| Formula | Case | Functional | Remark | Result |
|---|---|---|---|---|
| vacant Si site near the boundary between HfSiO4 and a Si(001) substrate | 1.8 Å into the Si from interface 1, the upper (001) face of Si against HfSiO4, at a site bonded to 4 Si | r2SCAN meta-GGA | one site in one model; the defect moves or rebonds away from this site; includes a wider rearrangement of the stack; not converged with the cell's size; the same calculation in HSE06 missed its lab check | thermodynamic transition level ε(0/-2) relative to the Si valence band maximum 0.54 eV |
| H-containing N_Si complex near the SiO2/Si(001) interface (model no. 3) | 0.8 Å into the amorphous SiO2 from interface 1 | HSE06 hybrid DFT | one site in one model; one charge is only metastable; the passivant doesn't stay bonded at the defect; its rebonding leaves an atom further out short of a bond; its depth differs with its charge; this method missed its lab check | thermodynamic transition level ε(-1/-2) relative to the Si valence band maximum 2.24 eV |
| Si DB (back bonds: 2 Si, 1 O) + S near the HfO2/Si(001) interface | 0.5 Å into the Si from interface 1, the upper (001) face of Si against HfO2 | HISS | one site in one model; a lower structure may be missing; the passivant also bonds to other atoms; the defect moves or rebonds away from this site; the same calculation in HSE06 missed its lab check | thermodynamic transition level ε(+1/-1) relative to the Si valence band maximum 0.45 eV |
| vacant Si site near the boundary between Si4O5N2 and a Si(001) substrate | 3.4 Å into the Si from interface 1 | r2SCAN meta-GGA | one site in one model; one charge is only metastable; a nearby site is lower; a lower state of another sort isn't counted; a broken-symmetry spin state; the same calculation in HSE06 missed its lab check | thermodynamic transition level ε(+1/0) relative to the Si valence band maximum -0.10 eV |
| S occupying a lattice site of Si with additional H near the interface between a film of Si3N4 and its Si(001) substrate | 3.3 Å into the Si from interface 1 | r2SCAN meta-GGA | one site in one model; includes a wider rearrangement of the stack; the same calculation in HSE06 missed its lab check | thermodynamic transition level ε(+1/0) relative to the Si valence band maximum 0.38 eV; thermodynamic transition level ε(0/-1) relative to the Si valence band maximum 0.70 eV |